Q: What does rev-vdW-DF2//r2SCAN+rVV10 give for the reaction Si-H* + Si3H8 → Si-SiH3* + SiH3(SiH3) on (110) face of silicon in which every outermost atom carries one hydrogen atom (1.25 nm² of surface per supercell) (remark: r2SCAN+rVV10 missed its lab check on barriers)?
A: The transition-state energy relative to the adsorbed state is 2.33 eV and the ΔE‡ relative to the separated reactants is 1.97 eV.

Task: estimate the optB88-vdW//r2SCAN+rVV10 result for the reaction HfCl4 → HfCl4* (between the inhibitors) at a full inhibitor layer of (dimethylamino)dimethyl(octyl)silane (bound by SiMe2(nOct)(NMe2) → SiC12H28N* + ½ H2; 1.9 per nm²), less one molecule per cell, on clean Ru(0001) (1.57 nm² of surface per supercell) (remark: not checked against measurements; the inhibitors move aside, over an unknown barrier; the reference layer relaxed to a lower form; the top may be a constrained point on the way into the layer).
Answer: ΔE‡ relative to the separated reactants -0.70 eV

Q: What does transition-state theory on rev-vdW-DF2//r2SCAN+rVV10 give for the reaction Ru(tmm)(CO)3 → Ru(CO)3* + tmm* (Ru(tmm)(CO)3 = tricarbonyl(trimethylenemethane)ruthenium) at a full inhibitor layer of butanoic acid (bound by nPrCOOH → C4H7O2* + ½ H2; 6.1 per nm²) on clean Cu(111) (surface cell area 1.48 nm², p = 10 Pa) (remark: not checked against measurements; a surface atom is drawn up, over an unknown barrier; from a constrained structure, not a true saddle; its electronic state is in doubt; the final products' energy is unknown; the inhibitors move aside, over an unknown barrier; with estimated vibrations)?
A: The log10 of the net rate per site in s⁻¹ at 150 °C, for this reaction in the absence of competing ones is -39.4, the log10 of the net rate per site in s⁻¹ at 250 °C, for this reaction in the absence of competing ones is -32.0 and the log10 of the net rate per site in s⁻¹ at 350 °C, for this reaction in the absence of competing ones is -26.9.

Q: What does transition-state theory on ωB97M-V//r2SCAN+rVV10 give for (cyclopentadienyl)tris(dimethylamido)hafnium adsorbed on a full inhibitor layer of 1-octanethiol (bound by OctSH + OH* → C8H17S* + H2O; 4.2 per nm²), less one molecule per cell, on a-HfO2 with an OH site density of 6.7 sites/nm² (surface cell area 1.19 nm², p = 10 Pa) (remark: not checked against measurements; one patch of a glass that a learned potential made; with estimated vibrations)?
A: The log10 θ_eq of the intact molecule at 250 °C, neglecting reactions is -5.6.

Task: estimate the r2SCAN+rVV10 result for the reaction C2F3O2* + H2O → CF3COOH + OH* at a full inhibitor layer of CF3COOH (bound by CF3COOH + OH* → C2O2F3* + H2O; 3.4 per nm²) on amorphous SiO2 with 4.1 OH per nm² (1.45 nm² cell) (remark: an unconfirmed saddle; one patch of a glass that a learned potential made; the slab has a lower form).
Answer: d_TS(H–O) of the bond formed in the reaction 1.45 angstrom, d_TS(O–Si) of the bond formed in the reaction 1.85 angstrom, O–H separation at the saddle point for the bond that breaks 1.05 angstrom, O–Si separation at the saddle point for the bond that breaks 1.81 angstrom and lower bound on the imaginary frequency along the reaction coordinate at the transition state 31 cm⁻¹

Task: estimate the optB88-vdW//r2SCAN+rVV10 result for the reaction Mo(cht)(CO)3 → C10H7MoO3* + H* (by C-H scission; Mo(cht)(CO)3 = tricarbonyl(cycloheptatriene)molybdenum) at a full inhibitor layer of pyridine (bound by pyridine → C5H4N* + ½ H2; 4.7 per nm²) on clean W(110) (1.48 nm² of surface per supercell) (remark: not checked against measurements; the inhibitors move aside, over an unknown barrier; the reference layer relaxed to a lower form).
Answer: ΔE‡ relative to the separated reactants 2.30 eV, transition-state energy relative to the adsorbed state 3.05 eV and change in transition-state energy due to the inhibitor (inhibited − uninhibited, most favorable site on each) 7.01 eV

Q: What does transition-state theory on r2SCAN+rVV10 give for the reaction Mn(iPr-amd)2 → Mn(iPr-amd)* + iPr-amd* (Mn(iPr-amd)2 = bis(N,N'-diisopropylacetamidinato)manganese) on clean (100) surface of TiN (surface cell area 1.78 nm², p = 10 Pa) (remark: this method missed its lab check on sticking probabilities; from a constrained structure, not a true saddle; with estimated vibrations)?
A: The activation energy of the reaction from the adsorbed state, from the local Arrhenius slope at 250 °C is 1.15 eV, the log₁₀ of the Arrhenius prefactor for the surface reaction starting from the adsorbed state, in s⁻¹, at 250 °C is 14.9, the log10 of the surface reaction rate constant relative to the adsorbed state, k in s⁻¹, T = 250 °C is 3.9, the log10 of the rate constant of the reverse reaction in s⁻¹ at 250 °C is 2.4 and the log10(r_fwd / s⁻¹) per site at 250 °C, reverse reaction neglected is 3.7.

Task: estimate the r2SCAN+rVV10 result for the reaction Ru(tmm)(CO)3 → Ru(tmm)(CO)2* + CO* (Ru(tmm)(CO)3 = tricarbonyl(trimethylenemethane)ruthenium) at a full inhibitor layer of butanethiol (bound by BuSH → C4H9S* + ½ H2; 5.0 per nm²) on molybdenum (110) surface with an ordered (2×1) oxygen adlayer in three-fold hollows at half-monolayer coverage (1.82 nm² of surface per supercell) (remark: not checked against measurements).
Answer: reaction energy to the adsorbed products, relative to the separated reactants 0.90 eV

Q: What does ωB97M-V//r2SCAN+rVV10 give for the reaction acetone → acetone* (bound by its C and its O, with one of the surface's OH pulled off it and onto the C in the product's settled form) on a-Al2O3 with an OH site density of 7.2 sites/nm² (1.11 nm² of surface per supercell) (remark: r2SCAN+rVV10 missed its lab check on barriers; a lower path may exist; includes a surface proton's move; one patch of a glass that a learned potential made; the slab has a lower form)?
A: The transition-state energy relative to the adsorbed state is 1.19 eV.

Task: estimate the r2SCAN+rVV10 result for the reaction CoCp(CO)2 → Co(C5H5)(CO)* + CO* (CoCp(CO)2 = dicarbonyl(cyclopentadienyl)cobalt) at a full inhibitor layer of aniline (bound by aniline → C6H6N* + ½ H2; 2.0 per nm²) on clean Co(0001) (1.47 nm² of surface per supercell) (remark: the inhibitors move aside, over an unknown barrier).
Answer: transition-state Co-C distance of the reacting pairs, shorter of the two 1.88 angstrom, TS Co···C distance, longer reacting contact 2.33 angstrom and reacting Co–Co distance in the transition state 2.40 angstrom

Task: estimate the optB88-vdW//r2SCAN+rVV10 result for dicarbonyl(cyclopentadienyl)(ethyl)ruthenium adsorbed on disordered RuO2 layer on Ru(0001), with 3.8 OH per nm² (a model of ruthenium's native oxide) (1.57 nm² cell) (remark: not checked against measurements; its electronic state is in doubt; one patch of a glass that a learned potential made).
Answer: energy of molecular adsorption, with negative values meaning bound -1.09 eV

Q: What does transition-state theory on HSE06-D3(BJ)//r2SCAN+rVV10 give for the reaction O-[C3H9Si]* + MoCl5 → O-MoCl4* + [C3H9Si]Cl at a full inhibitor layer of (dimethylamino)trimethylsilane (bound by SiMe3(NMe2) + H* → SiC3H9* + C2H7N; 2.7 per nm²) on amorphous MoO3 with an OH density of 4.1 nm⁻², as a model of native Mo oxide (surface cell area 1.46 nm², p = 10 Pa) (remark: not checked against measurements; an unconfirmed saddle; one patch of a glass that a learned potential made; with estimated vibrations)?
A: The log10 of the surface reaction rate constant relative to the adsorbed state, k in s⁻¹, T = 400 °C is -4.7.